We ran LAK on Zr2RhZn [No. 225] and found that its near-Fermi-level density of states (DOS, window half-width ≈ 0.2 eV) is 0.882 states/eV per atom and its Fermi-surface average of v_F is 3.439 10⁵ m/s. We ran HSEsol on HgZnSn2P4 [No. 82] and found that its electron effective mass is 0.07 m0.